Within r2SCAN on HSE06 geometries, Zr_{Al} in aluminum nitride (charge -1, spin 1, about C3v symmetry, nucleus: Al with 4 N at 1.85 to 1.92 Å, 3.35 Å from the atom with the most spin, mean of 3 alike) (remark: the isotropic part lacks core polarization) is found to have a ²⁷Al isotropic hyperfine coupling constant of 4.09 MHz and an axial part b of the aluminum-27 hyperfine interaction (A∥ = A_iso + 2b) of 0.25 MHz.